First-principles data

Within LAK on r2SCAN geometries, an O atom (bonded to 1 In, 1 Ga and 2 Zn; 3.68 Å from the defect) at interstitial H (charge +1; as a hydroxyl; nearest metals Zn at 2.5 Å, In at 2.6 Å, Ga at 2.9 Å, Zn at 2.9 Å and Zn at 3.1 Å) in amorphous phase of InGaZnO4 (3 K/ps quench) (remark: such values missed their lab check; a learned potential made the glass; includes a lasting rearrangement of the glass) is found to have a ¹⁷O C_Q of -1.66 MHz.